According to OFR2, CrPt<sub>6</sub>Tl (P4/mmm, no. 123) has an average DOS within approximately ±0.2 eV of the Fermi level of 1.050 states/eV per atom, a spin polarisation near the Fermi level of 40.06 % and a largest atomic spin magnetic moment of 2.708 μB.
According to DFT-r2SCAN, RuCu3Al4 (Cmmm) has an average DOS within approximately ±0.2 eV of the Fermi level of 0.320 states/eV per atom.
At the DFT-r2SCAN level, TaNb<sub>6</sub> (I4/mmm, no. 139) (biaxially strained by +0.8% in the (001) plane) shows an average DOS within approximately ±0.2 eV of the Fermi level of 1.487 states/eV per atom, an E<sub>strain</sub> of 1.237 meV per atom and a mean in-plane stress σ<sub>∥</sub> (positive = tensile) of 1.638 GPa.
According to LAK, TaCo (P4/mmm, no. 123) (remark: not the ground state) has an average DOS within approximately ±0.2 eV of the Fermi level of 0.214 states/eV per atom, a Fermi-surface average of v<sub>F</sub> of 4.412 10⁵ m/s, a spin polarisation near the Fermi level of 46.66 % and a largest atomic spin magnetic moment of 1.790 μB.